Compound & Symmetry & Case & Method & Calculated band gap [eV] & experiment \\
\hline
monoclinic BiTa$_3$O$_9$ & P2$_1$/m, no. 11 & - & HSE06 & 4.27 & - \\
Li5SbTe & I41md & - & HSE06 & 1.90 & - \\
tetragonal BaMnCu$_2$Ge & P4/nmm, no. 129 & - & r2SCAN & 0.00 & - \\
monoclinic Bi$_3$Sb$_5$Te$_2$Se$_7$S$_3$ & P2$_1$/m, no. 11 & - & r²SCAN+rVV10 & 0.54 & - \\
triclinic yttrium zirconate (Y$_2$Zr$_2$O$_7$) & P1, no. 1 & - & r2SCAN & 4.48 & - \\
monoclinic PbMgCd$_4$O$_2$(OH)$_6$F$_4$ & Pm, no. 6 & - & HSE06 & 2.73 & - \\
MnRe$_3$C & P6$_3$mc, hexagonal & - & r2SCAN & 0.00 & - \\
MgTeO4 & P21/c & - & HSE06 & 3.35 & - \\
Li3Mn(CO3)2(O2) & P-1 & - & r²SCAN+U & 1.42 & - \\
cubic Sc$_6$Ni$_8$Ru$_8$Si$_7$ & Fm-3m, no. 225 & - & r2SCAN & 0.00 & - \\
trigonal Zn$_3$InAlN$_4$ & P3m1, no. 156 & - & r2SCAN & 0.39 & - \\
Y2Re3Rh3B4 & P6/mmm & no spin & r2SCAN & 0.00 & - \\
monoclinic silver metaniobate (AgNbO$_3$) & C2/m, no. 12 & - & r2SCAN & 2.03 & AgNbO3 (phase not stated): band gap = 2.7 eV \\
tetragonal ordered MgTe$_{0.5}$Se$_{0.5}$ & P-4m2, no. 115 & - & HSE06 & 2.84 & - \\
Rb2Pt3TiI6Cl6 & P-1 & - & HSE06 & 1.51 & - \\
CuTaF8 & Cmcm & - & r²SCAN+rVV10 & 1.90 & - \\